Simulation summary

tetragonal HfCs2Br5I (space group I4mm, no. 107) was studied in r²SCAN+rVV10 (remark: doubtful), where its electron effective mass equals 1.36 m_0. Within SOGGA, orthorhombic NbO2 (space group Fmm2, no. 42) is found to have a N(E) within ~0.2 eV of EF of 0.502 states/eV per atom and a mean Fermi velocity ⟨vF⟩ of 2.735 10⁵ m/s. Within SOGGA, Mg3Cu4Al (space group I4/mmm) is found to have a N(E) within ~0.2 eV of EF of 0.238 states/eV per atom. monoclinic Ti6Sb2O (space group C2/m, no. 12) was studied in DFT-PBEsol, where its bulk modulus equals 138 GPa.